r²SCAN run on HfN (hafnium nitride) [Fm-3m], Au_Hf center (remark: not checked against measurements) finished: dissolution energy of Au with elemental bulk Au and Hf as reference states = 5.85 eV
rev-vdW-DF2 run on α-cristobalite SiO2(101) surface with 4.9 single silanol groups per nm², band of the bend of OH bonded to Hf and Si (mixed with the Si-O stretch of O bonded to Hf and Si; 2 modes per cell) at the reacting site after the step O-HfCl3* + NH3 → O-HfCl2(NH2)* + HCl (earlier: HfCl4 binds at O-H and loses Cl as HCl), lateral cell size 1.6 nm² (remark: such values missed their lab check in r2SCAN+rVV10; the product may have lower forms) finished: ω_harm (intensity-weighted mean) = 1013 cm⁻¹
r²SCAN run on β-phase Ga2O3 (C2/m) at a doping level of 1.6×10²¹ cm⁻³ (I substituting for 2.78% of the O atoms), periodic array of neutral dopants, site beside 3 Ga (1 of them tetrahedral), at the undoped r2SCAN lattice, no spin-orbit coupling (remark: not checked against measurements; forms that distort the whole host were lower) finished: Fermi level position above the conduction band edge of the undoped host in the rigid-band approximation (RBA) at the same electron count = 1.358 eV, rigid-band DOS at EF of the host at the same n-type carrier concentration = 2.3e+21 per eV per cm³
r²SCAN+rVV10 run on amorphous Ta2O5 with 4.7 OH per nm², reaction O-H* + HfCl4 → O-HfCl3* + HCl at a full inhibitor layer of trimethoxy(propyl)silane (bound by Si(nPr)(OMe)3 + H* → SiC5H13O2* + CH4O; 1.6 per nm²), less one molecule per cell,, 1.27 nm² cell (remark: one patch of a glass that a learned potential made; the slab has a lower form) finished: Bader charge on the reacting H atom in the transition state = 0.42 e, Bader charge on the reacting Hf atom in the transition state = 2.56 e, Bader charge on the reacting Cl atom in the transition state = -0.44 e
scalar-relativistic r²SCAN run on an isolated pair of neutral P and Bi atoms, lowest electronic state found, relative to the separate atoms (remark: not checked against measurements) finished: pair interaction energy at an interatomic distance of 0.3 Å = 7385.8 eV, pair interaction energy at an interatomic distance of 0.35 Å = 5000.5 eV, pair interaction energy at an interatomic distance of 0.4 Å = 3495.1 eV, pair interaction energy at an interatomic distance of 0.45 Å = 2497.6 eV, pair interaction energy at an interatomic distance of 0.5 Å = 1827.4 eV, pair interaction energy at an interatomic distance of 0.6 Å = 1044.8 eV
r²SCAN + SOC run on ScGe (scandium monogermanide) [Cmcm] (remark: not checked against measurements) finished: AFS (sum of spin-up and spin-down) = 19.2 Å⁻², average Fermi velocity = 5.13 ×10⁵ m/s, DOS at EF = 0.471 states/(eV atom)
transition-state theory on RPBE//r²SCAN+rVV10 run on slab of Si(111) whose top-layer atoms are each capped with one H, etch step (*Si)GeH(OH)2 + HF(g) + H2O(g) → *SiH + GeHF(OH)2(g) + H2O(g) (HF breaking the last Ge-Si back bond, with H2O as the proton's relay), periodic slab with a lateral area of 1.15 nm² (remark: r2SCAN+rVV10 missed its lab check on barriers) finished: log10(k/s⁻¹) for barrier crossing from the adsorbed state at 25 °C = -19.7, log10(k/s⁻¹) for barrier crossing from the adsorbed state at 250 °C = -5.7, log10(k/s⁻¹) for barrier crossing from the adsorbed state at 600 °C = 1.7
r²SCAN+rVV10 run on rutile SnO2(110) pre-fluorinated to 4.7 terminal and 4.7 bridging F per nm², with 3.1 HF per nm² subsequently adsorbed, lateral cell area of 1.29 nm² (remark: a rebuilt layer, which a real surface needn't reach; from a provisional projection; sensitive to the slab's thickness) finished: mean ICOHP of the intact back bonds to F before the modification (lifted surface Sn bonded to 4 F of the added atoms) = -3.74 eV, mean ICOHP of the intact back bonds to F after the modification (lifted surface Sn bonded to 4 F of the added atoms) = -3.04 eV
transition-state theory on optB88-vdW//r²SCAN+rVV10 run on a-TiO2 slab with 4.1 surface OH per nm², reaction O-H* + Hf(MeCp)2Me(OMe) → O-Hf(MeCp)2Me* + MeOH (Hf(MeCp)2Me(OMe) = methoxo(methyl)bis(methylcyclopentadienyl)hafnium), 1.46 nm² supercell, gas pressure 10 Pa (remark: r2SCAN+rVV10 missed its lab check on sticking probabilities; one patch of a glass that a learned potential made; with estimated vibrations) finished: log₁₀ of the net reaction rate per surface site (s⁻¹) at 150 °C, side reactions ignored = 4.1, log₁₀ of the net reaction rate per surface site (s⁻¹) at 250 °C, side reactions ignored = 4.1, log₁₀ of the net reaction rate per surface site (s⁻¹) at 350 °C, side reactions ignored = 4.0, log₁₀ of the net reaction rate per surface site (s⁻¹) at 450 °C, side reactions ignored = 4.0
r²SCAN+rVV10 run on hydrogen-terminated Si(001)-2×1 surface with one germanium atom just beneath the reaction site, reaction H(g) + H* → H2(g) (abstraction by a radical) at a surface Si atom, 2.36 nm² slab cell (remark: this method missed its lab check on barriers; no saddle was found) finished: activation energy from the start of the reaction path = 0.00 eV
transition-state theory on ωB97M(2)//PBE0-D3(BJ) run on gas-phase reaction Ta(NtBu)(NEtMe)3 + SiH4 → Ta(NtBu)H(NEtMe)2 + SiH3(NEtMe) (remark: not checked against measurements; the saddle lies below the separated products) finished: log10(k_obs/s⁻¹) under pseudo-first-order conditions, 100 Pa co-reactant, 200 °C = -3.5, log10(k_obs/s⁻¹) under pseudo-first-order conditions, 100 Pa co-reactant, 300 °C = -2.7, log10(k_obs/s⁻¹) under pseudo-first-order conditions, 100 Pa co-reactant, 400 °C = -2.1
r²SCAN+rVV10//rev-vdW-DF2 run on the reaction AlF3* → AlF2* + F* on W(110) (remark: the same calculation in rev-vdW-DF2 missed its lab check) finished: activation barrier relative to the adsorbed reactant = 0.60 eV, ETS − E(gas-phase reactant) = -1.75 eV